First-principles data

Crystal, Space group, Method, Remark, Formation energy per atom [eV/atom], measured
cadmium tin oxide CdSnO2, No. 129, r²SCAN, doubtful: it includes the strain energy of another functional's geometry, -1.10, -
intermetallic Ba3Sn2, No. 96, GGA-PBEsol, -, -0.70, -
titanium niobium aluminum carbide Ti3Nb3Al2C4, No. 156, GGA-PBEsol, -, -0.75, -
VWSe2Te2, No. 156, r²SCAN, doubtful: it includes the strain energy of another functional's geometry, -0.45, -
magnesium zinc sulfide MgZn3S4, No. 160, revTPSS, doubtful: it includes the strain energy of another functional's geometry, -0.90, -
wurtzite CdSe, No. 186, r2SCAN+D4, -, -0.74, "formation enthalpy -144.8 kJ/mol, or -0.7504 eV/atom"
AlInSe2Te, R3m, vdW-DF-C09, -, -0.54, -
Zn3SO2, No. 36, r²SCAN, -, -1.39, -